Simulation summary

When RhLaPF (P4/nmm, #129) is calculated with SevenNet-l3i5 (machine-learned potential), the C11 is 127.4 GPa, the C12 is 137.8 GPa, the C13 is 84.80 GPa, the C33 is 148.5 GPa and the C44 is 27.85 GPa.
When an In-on-Pt substitution in PtCuSr₃O₆ (C2/c, #15) (substituted fraction x = 1/4) is calculated with r²SCAN (remark: not the ground state), the total spin magnetic moment of the cell is 3 μ_B and the highest spin magnetic moment among all atomic sites is 0.584 μ_B.
We ran r²SCAN on the (100) surface of Pd3Bi (Pmma) (11.7 Å film) and found that its electronic DOS in a window of about ±0.2 eV centered on the Fermi energy is 0.459 states/eV per atom.
We ran HSE06+D3(BJ) on As substituting for Se (site 1 of 7) in Pt4Se7Te (P3m1) (1 in 21) and found that its electronic DOS in a window of about ±0.4 eV centered on the Fermi energy is 0.136 states/eV per atom.